Computed values

compound	space group	case	theory	result
Pd$_{6}$Ba$_{2}$GeSb	C2/m	-	r2SCAN meta-GGA	magnitude of the Ge quadrupole coupling constant 55.8 MHz; position of the highest-frequency peak in the germanium NQR spectrum 9.19 MHz; EFG tensor eigenvalue V$_{zz}$ for Sb 8.29 ×10²¹ V/m²; electric field gradient asymmetry η at the antimony nucleus 0.56; magnitude of the Sb quadrupole coupling constant 109 MHz; position of the highest-frequency peak in the antimony NQR spectrum 31.0 MHz
SnNi$_{7}$P$_{2}$	I4/mmm	-	r2SCAN meta-GGA	density of states at the Fermi energy including spin-orbit interaction 0.58 per eV per atom
Bi$_{2}$AuPtSr	P2$_{1}$/m	-	r²SCAN+rVV10	EFG tensor eigenvalue V$_{zz}$ for Sr 1.13 ×10²¹ V/m²; electric field gradient asymmetry η at the strontium nucleus 0.66; magnitude of the Sr quadrupole coupling constant 8.31 MHz; position of the highest-frequency peak in the strontium NQR spectrum 1.34 MHz
Sn$_{2}$IrMg$_{2}$	C2/m	-	r2SCAN meta-GGA	minimum Ir–Sn interatomic distance 2.65 angstrom; minimum Mg–Ir interatomic distance 2.79 angstrom
Sn$_{2}$Au$_{5}$Ge$_{2}$	C2/m	-	r2SCAN meta-GGA	gold 5d density of states at the Fermi energy per eV per gold atom 0.078; tin 5s density of states at the Fermi energy per eV per tin atom 0.066; tin 5p density of states at the Fermi energy per eV per tin atom 0.50; germanium 4s density of states at the Fermi energy per eV per germanium atom 0.045; germanium 4p density of states at the Fermi energy per eV per germanium atom 0.37
KNaCoO3	C2/c	-	r²SCAN+U	minimum Co–O interatomic distance 1.73 angstrom; minimum Na–O interatomic distance 2.28 angstrom; minimum K–O interatomic distance 2.68 angstrom
Ca$_{10}$O$_{26}$P$_{6}$	P$\bar{3}$	-	r2SCAN meta-GGA	elastic stiffness C15 -1.1 GPa
Ru$_{5}$NiHf$_{6}$	Immm	-	r2SCAN meta-GGA	modulus of the Ni atomic spin moment with SO coupling 0.73 Bohr magnetons
Rh$_{4}$MnSc$_{3}$	P4/mmm	-	r2SCAN meta-GGA	400–700 nm absorption cross section per volume of a sphere in water in the small-particle limit 20 μm²/μm³; 700–1350 nm absorption cross section per volume of a sphere in water in the small-particle limit 5.1 μm²/μm³
AlIrFeZr	F$\bar{4}$3m	-	r2SCAN meta-GGA	average Bader charge of Zr 1.64 e; average Bader charge of Fe -0.61 e; average Bader charge of Ir -2.81 e; average Bader charge of Al 1.78 e
SnAc$_{3}$N	Pm$\bar{3}$m	119Sn Mössbauer spectrum	r²SCAN+rVV10	Sn Mössbauer shift δ (w.r.t. CaSnO$_{3}$ or SnO$_{2}$) 1.79 mm/s; ΔE$_{Q}$(Sn) 0.00 mm/s
Au$_{2}$Pd$_{5}$Fe	I4/mmm	-	r²SCAN+SOC	magnetocrystalline anisotropy constant -0.78 MJ/m³; magnetocrystalline anisotropy (MCA) -0.60 meV per magnetic atom; spin magnetisation 0.41 T
Rh$_{3}$Zr$_{4}$Ge	Pm	-	r2SCAN meta-GGA	EFG tensor eigenvalue V$_{zz}$ for Ge 4.57 ×10²¹ V/m²; electric field gradient asymmetry η at the germanium nucleus 0.65; magnitude of the Ge quadrupole coupling constant 21.7 MHz; position of the highest-frequency peak in the germanium NQR spectrum 3.49 MHz
PtPd$_{4}$MnAs	P4/mmm	-	r2SCAN meta-GGA	EFG tensor eigenvalue V$_{zz}$ for Mn 0.47 ×10²¹ V/m²; electric field gradient asymmetry η at the manganese nucleus 0.00; magnitude of the Mn quadrupole coupling constant 3.73 MHz; position of the highest-frequency peak in the manganese NQR spectrum 1.12 MHz; EFG tensor eigenvalue V$_{zz}$ for As 2.00 ×10²¹ V/m²; electric field gradient asymmetry η at the arsenic nucleus 0.00
Ge$_{3}$MoF$_{9}$	Cc	-	r²SCAN+U	CBM effective mass 1.70 m₀
Sr2ZnWO6	Fm-3m	-	r²SCAN+SOC	spin splitting of the valence band 0.00 meV; valence-band spin-splitting strength α$_{v}$ 0.00 eV Å; conduction-band spin splitting Δ$_{c}$ 0.00 meV; spin-splitting strength α in the conduction band 0.00 eV Å